Formula	System	Method	Remark	Isotropic ¹⁷⁷Hf hyperfine coupling a [MHz]	Axial ¹⁷⁷Hf hyperfine coupling b (A∥ = a + 2b) [MHz]
monoclinic hafnia	Al<sub>Hf</sub>–W<sub>Hf</sub> complex, charge 0, spin 1/2, about C1 symmetry, nucleus: Hf with 7 O at 2.03 to 2.31 Å, 3.49 Å from the atom with the most spin	PBEsol on HSE06 geometries	hardly checked against measurements for such a metal; the isotropic part lacks core polarization	8.44	-0.22